DFT results

Q: What does RPBE on r2SCAN+rVV10 geometries give for one Mo atom on free-standing pristine monolayer 1H-WSe2 (remark: the same calculation in r2SCAN+rVV10 missed its lab check)?
A: The energy relative to the free atom (at the transition state for passing through) is 0.66 eV.

Q: What does LDA give for antipolar Pbca-ZrO2 with 3.12% of the host cations replaced by magnesium and 1.56% of the oxygen sites left vacant to compensate (epitaxially strained to the (111) plane of the polar phase at +3% biaxial strain, in its own lowest-energy orientation, single Zr31MgO63 SQS) (remark: not checked against measurements)?
A: The shortest edge of the pseudocubic cell is 5.064 Å, the middle edge of the pseudocubic cell is 5.091 Å and the longest edge of the pseudocubic cell is 5.275 Å.

Q: What does scalar-relativistic LDA give for an isolated pair of neutral Cu and Re atoms (lowest electronic state found, spin-unrestricted) (remark: unlike r2SCAN's)?
A: The net number of unpaired spins (1.2 Å apart) is 2, the net number of unpaired spins (1.3 Å apart) is 2, the net number of unpaired spins (1.8 Å apart) is 4 and the net number of unpaired spins (2 Å apart) is 4.

Task: estimate the r²SCAN result for a single Ru impurity in porous organosilicate glass (SiCOH) with methyl groups numbering two-thirds of the Si atoms (total cell charge +1, mean over cells of the lowest-energy site) (remark: this method missed its lab check; the glass is a bond-switching model).
Answer: distance from Ru to its nearest atom 2.15 Å

Task: estimate the DD-PBE0 on HSE06 geometries result for the point defect Ru(Hf) in monoclinic HfO2 in P2_1/c (charge 0, spin 1, about C1 symmetry, nucleus: Hf with 7 O at 2.04 to 2.22 Å, 3.16 Å from the atom with the most spin) (remark: hardly checked against measurements for such a metal; the isotropic part lacks core polarization).
Answer: isotropic ¹⁷⁷Hf hyperfine coupling a 9.49 MHz and axial ¹⁷⁷Hf hyperfine coupling b (A∥ = a + 2b) 0.54 MHz

Task: estimate the PBEsol + Boltzmann transport with a constant mean free path result for TaNi3 in P2_1/m (crystal structure from r²SCAN, cell edges a, b, c in order of increasing length) (remark: the same calculation in r2SCAN missed its lab check; the mean Hall coefficient's sign depends on the scattering that is assumed; so anisotropic that a polycrystal's value can lie far from the mean).
Answer: ordinary weak-field Hall coefficient at 295 K (negative if electron-like) (averaged over directions) -0.105 ×10⁻¹⁰ m³/C

Q: What does RPBE give for an Au(110) substrate with a pseudomorphic Cu coating (remark: the same calculation in r2SCAN+rVV10 missed its lab check on wetting; two layers have merged into one denser, buckled layer; includes a change of the substrate itself; a form with a torn or sheared substrate is lower)?
A: The energy per atom to add monolayer 2 from the unstrained bulk metal is 0.42 eV.

Task: estimate the optB88-vdW//rev-vdW-DF2 result for the surface reaction CH2C(O)CHCC(C)CC* + O* ⟶ CHC(O)CHCC(C)CC* + OH* on the Ru(10-11) slab (remark: not checked against measurements).
Answer: reaction energy (each species adsorbed separately) 0.54 eV

Task: estimate the DD-r2SCAN result for the point defect Ge(N) in AlN (μ_tot(q = +3) = 2 μB, μ_tot(q = +2) = 3 μB) (remark: one charge is never the lowest (negative U); such values missed their lab check).
Answer: vertical emission energy if radiative (electron capture at charge +3) 2.55 eV, vertical photoionization energy (electron release from charge +2) 6.38 eV, vertical emission energy if radiative (hole capture at charge +2) 0.26 eV and vertical photoionization energy (hole release from charge +3) 4.10 eV

Task: estimate the transition-state theory on HSE06-D3(BJ)//r2SCAN+rVV10 result for the reaction Si-H* + SiH4 → Si-SiH3* + H2 on Si(110), with one H on each top Si atom (1.25 nm² cell, gas at 10 Pa) (remark: r2SCAN+rVV10 missed its lab check on sticking probabilities; a lower path may exist).
Answer: log10 of the net rate per site in s⁻¹, ignoring competing reactions (150 °C) -25.3, log10 of the net rate per site in s⁻¹, ignoring competing reactions (250 °C) -20.0, log10 of the net rate per site in s⁻¹, ignoring competing reactions (350 °C) -16.3 and log10 of the net rate per site in s⁻¹, ignoring competing reactions (450 °C) -13.7

Q: What does a collision-limit estimate on r2SCAN-D4//PBE0-D3(BJ) give for the gas-phase reaction [WOF4]2 → 2 WOF4 (remark: not checked against measurements; at the collision or kT/h limit)?
A: The log10 of an upper bound on the high-pressure rate constant in s⁻¹ (300 °C) is 13.1 and the log10 of an upper bound on the high-pressure rate constant in s⁻¹ (400 °C) is 13.1.

Q: What does HSE06 on r2SCAN geometries give for a Zn atom (bonded to 5 O; 2.54 Å from the defect) at interstitial H (charge +1; as a hydroxyl; nearest metals Ga at 2.5 Å, Ga at 2.5 Å, Zn at 2.5 Å, Zn at 2.5 Å and Ga at 2.6 Å) in amorphous gallium zinc oxide with an atomic Ga:Zn ratio of 5:1 (remark: such values missed their lab check; a learned potential made the glass; includes a lasting rearrangement of the glass)?
A: The quadrupole coupling C_Q of ⁶⁷Zn is 18.9 MHz.

Task: estimate the ωB97M-V/SMD//B3LYP-D4 result for the second intermediate in the aqueous cleavage of the Si-Si bond of SiH2(OH)-SiH2F (a cluster model of silicon) by OH⁻ (3 further explicit waters, etchant at 1 mol/L, associative path; at this point: with the bond broken and a new group on the center).
Answer: intrinsic atomic orbital charge on the central Si 1.37 e and intrinsic atomic orbital charge on the leaving Si 0.28 e

Q: What does r2SCAN + SOC give for Ta2Se3 in P2_1/m (r2SCAN-optimized geometry with lattice parameters b < a < c)?
A: The mean Fermi velocity is 2.75 ×10⁵ m/s.

Q: What does transition-state theory on HSE06-D3(BJ)//r2SCAN+rVV10 give for tetrakis(dimethylamido)molybdenum adsorbed on a full inhibitor layer of acetylacetone (enol) (bound by Hacac + OH* → C5H7O2* + H2O; 3.6 per nm²) on amorphous Al2O3 surface bearing 7.2 OH groups per nm² (surface cell area 1.11 nm², p = 10 Pa) (remark: not checked against measurements; one patch of a glass that a learned potential made; the slab has a lower form; with estimated vibrations)?
A: The log10 of the equilibrium fractional coverage by the intact molecule, ignoring reactions (250 °C) is -8.9.

Task: estimate the rev-vdW-DF2 result for Re on Pt's site in free-standing monolayer 1T-PtSe2 (remark: such values missed their lab check).
Answer: transition level above valence band (+1/0) 0.13 eV, transition level below conduction band (+1/0) 1.17 eV, transition level relative to the vacuum level (+1/0) -5.73 eV, transition level above valence band (0/-1) 1.37 eV, transition level below conduction band (0/-1) -0.07 eV and transition level relative to the vacuum level (0/-1) -4.49 eV